Simulation summary

| Formula | Symmetry | System | Theory | Formation enthalpy [eV per atom] | lab value |
|---|---|---|---|---|---|
| MnCr2O8 | P-3 | - | r2SCAN+U+rVV10 | -1.54 | - |
| BaLu2Se4 | Pnma | - | r2SCAN+rVV10 | -2.25 | - |
| TlCu3S2 | C2/m | - | r2SCAN+rVV10 | -0.29 | formation enthalpy = -145.8 kJ/mol (298 K, EMF) |
| PbCu11Zn6AlGe5Se24 | P1 | - | hybrid DFT (HSE06) | -0.49 | - |
| Sc3AgSb2Te2 | R3m | - | DFT (r2SCAN) | -1.00 | - |
| selenium monosulfide | P3_221 | - | HSE06+D3 | 0.05 | - |
| Cu16Zn8TiSi7Te16S16 | P2 | - | r2SCANh | -0.49 | - |
| Ag2Nb3O7F3 | P21 | - | r2SCAN+rVV10 | -2.50 | - |
| KHf7TaC2N8 | Pm | - | DFT (r2SCAN) | -1.57 | - |
| Ca2Sc5As5S2 | I4/mmm | - | DFT (r2SCAN) | -1.81 | - |
| rhombohedral germanium selenide | - | - | r2SCAN+rVV10 | -0.18 | GeSe (Pnma): formation enthalpy = -50.3 kJ/mol (298.15 K, fluorine combustion calorimetry) |
| Zr8B6N4Te | P-6m2 | - | DFT (r2SCAN) | -1.36 | - |
| MnRhPo | F-43m | - | DFT (r2SCAN) | -0.24 | - |
| BaLaHf2N4 | P4mm | - | DFT (r2SCAN) | -1.57 | - |
| Cu5HgV2O12 | Pnn2 | - | DFT (r2SCAN) | -1.22 | - |
| Cu2Cd5 | Ibam | - | DFT (r2SCAN) | 0.05 | - |
| tetragonal perovskite SrNbO3 | I4/mcm | - | DFT (r2SCAN) | -3.09 | - |
| Ca2Y3Ge3 | P6_3/mcm | - | DFT (r2SCAN) | -0.85 | - |
| Ba4ZrW2O12 | R-3m | - | DFT (r2SCAN) | -3.07 | - |
| gadolinium aluminate | P6_3/mmc | - | DFT (r2SCAN) | -3.43 | GdAlO3 (perovskite, Pnma): formation enthalpy = -1785 kJ/mol, or -3.7001 eV/atom (298 K) |
| BaSr(TeO3)2 | P21 | - | r2SCAN+rVV10 | -2.16 | - |
| Nb16InPbSi6C8 | P-6 | - | DFT (PBEsol) | -0.57 | - |
| NaCaScGeO5 | Cmme | - | DFT (r2SCAN) | -2.77 | - |
| Mo16Se31 | R3m | no spin | r2SCAN+rVV10 | -0.71 | - |
| W3TcC4 | P-6m2 | - | DFT (r2SCAN) | -0.12 | - |
| LaPd5 | P6/mmm | - | DFT (PBEsol) | -0.55 | - |
| Sr8O7 | Fm-3m | - | DFT (r2SCAN) | -2.71 | - |
| TiTc2Si | Fm-3m | - | DFT (r2SCAN) | -0.59 | - |
| SrV11As8O35 | P4 | - | r2SCAN+U | -2.09 | - |
| YCuWO6 | Pna21 | - | r2SCAN+U | -2.31 | - |
| Ta8N13 | Amm2 | - | DFT (r2SCAN) | -1.24 | - |
| Ra2CdO3 | Immm | - | r2SCAN+rVV10 | -2.15 | - |